r2SCAN+SOC predicts that the Au-Ag compound AuAg4 [I4/mmm] has a density of states N(E) averaged over approximately EF ± 0.2 eV of 0.240 states/eV per atom.
rev-vdW-DF2 gives Al substituting for Sn (next to 6 Se) in Zr2Sn2SSe7 [P3m1] (12.5% Al) a calculated max. energy gap near EF of 0.222 eV and a calculated HOMO-LUMO energy gap ΔEHL of 0.000 eV.